DFT results

formula & case & functional & average Hf–O_phenol distance [Å] & average hafnium–hydroxide bond distance [Å] & mean hafnium–oxygen distance for inner-sphere water ligands [Å] & number of H-bonds donated by the solute to the outer waters & n$_{HB}$ accepted from outer-shell waters \\
\hline
aqueous [Hf(C6H4O2)(OH)(H2O)4]⁺ & pentagonal bipyramidal, singlet, ligand bound by 2 phenolic O; ligand, in any protonation state: catecholate & B3LYP-D4/C-PCM with 12 explicit outer waters & 2.125 & 2.052 & 2.251 & 8 & 6 \\